Compound & Symmetry & Theory & Remark & Maximum zone-center phonon frequency (no LO-TO splitting) [cm^-1] \\
\hline
orthorhombic PdNi$_{5}$ & No. 65 & GGA-PBEsol & without LO-TO splitting & 284 \\